[r2SCAN] YSc2Al in P4mm, (110) surface, 4.7 Å film: vacuum work function = 3.07 eV
[HSE06] Al₅CuNi₄(110) in P4/mmm, no. 123, 8.2 Å film: vacuum work function = 4.78 eV
[HISS] GaSc(100) in Cmcm, no. 63, 15.8 Å film: vacuum work function = 3.88 eV
[PBEsol] arsenopyrite-type RhP₂(100) in P2₁/c, no. 14, 5.3 Å film: vacuum work function = 4.99 eV
[r2SCAN] AuWTa, slab cut parallel to the (100) plane, about 8 Å thick, with Pt for the outermost Au: vacuum work function = 4.28 eV
[HSE06] SrAu2Ge2 in P4/nmm, (110) surface, 8.9 Å film: vacuum work function = 3.90 eV
[HISS] Au₂V₃(110) in I4/mmm, no. 139, 6.5 Å film: vacuum work function = 4.64 eV
[r²SCAN+SOC] ZnMgSrGe₂(100) in I-4m2, no. 119, 10.9 Å film: vacuum work function = 3.55 eV
[vdW-DF3-opt2] Cu₃ZrHf(010) in Cmcm, no. 63, 12.6 Å film: vacuum work function = 3.70 eV
[vdW-DF-C09] CoRu₃(0001) in P6₃/mmc, no. 194, 8.3 Å film: vacuum work function = 5.12 eV
[optB88-vdW] Ir3Rh5 in P4/mmm, (110) surface, 3.8 Å film: vacuum work function = 5.69 eV
[optB88-vdW] MgYRh in Pnma, (010) surface, 8.1 Å film: vacuum work function = 3.48 eV
[HSE06] UAsS(100) in I4/mmm, no. 139, 5.7 Å film: vacuum work function = 4.40 eV
[r2SCAN] Al₅Ni₂TaTi₂(100) in P4/mbm, no. 127, 8.6 Å film: vacuum work function = 4.06 eV
[HSE06] Ru₃Nb₂Ti(11-20) in P-3m1, no. 164, 8.8 Å film: vacuum work function = 4.57 eV
[PBEsol] CoRuSc₆(100) in I4/mmm, no. 139, 6.7 Å film: vacuum work function = 3.54 eV
[HSE06] GeSiCSn(010) in Pmm2, no. 25, 5.6 Å film: vacuum work function = 4.64 eV
[HSE12s] AlRhRuSi(110) in F-43m, no. 216, 8.3 Å film: vacuum work function = 4.87 eV
[r2SCAN] SnBe₂SiP₄(100) in I-4, no. 82, 7.8 Å film: vacuum work function = 5.06 eV
[BEEF-vdW] ZnLaCa(100) in I4mm, no. 107, 9.0 Å film: vacuum work function = 3.20 eV
[PBEsol] GaAuZr, slab cut parallel to the (11-20) plane, about 9 Å thick, with Cu for the outermost Au: vacuum work function = 4.22 eV
[r2SCAN] RuCoP₂(001) in P2₁/m, no. 11, 11.5 Å film: vacuum work function = 5.28 eV
[LDA] HfAg₂Cl₆, Pb-for-Ag substitution in a sheet, 1 in 8: vacuum work function = 4.36 eV
[PBEsol] Sn₃TeSe₃(001) in P2₁/m, no. 11, 11.6 Å film: vacuum work function = 4.56 eV